Calculated properties

Formula & System & Method & Remark & Initial-state chemical shift of the In 1s binding energy from its mean in the defect-free film [eV] & Initial-state chemical shift of the In 1s XPS binding energy from the same atom's defect-free value [eV] \\
\hline
amorphous InGaZnO$_4$ with a low mass density of 5.53 g cm⁻³ & In atom (bonded to 5 O; 2.87 Å from the defect) at an O vacancy holding one H (charge -1; as H on metal; the missing O was bonded to 2 In and 1 Ga; nearest metals In at 1.4 Å, In at 2.1 Å, Ga at 2.7 Å, Ga at 3.2 Å and Zn at 3.2 Å) & r²SCAN & not checked against measurements; a learned potential made the glass; it may ionize in a larger cell; metals trap two of the electrons, and in HSE06 such forms are almost never as stable as charge +1; without the cell's charged background, about 0.2 eV higher per unit of positive charge; with the core hole its sign may differ & 0.01 & -0.04 \\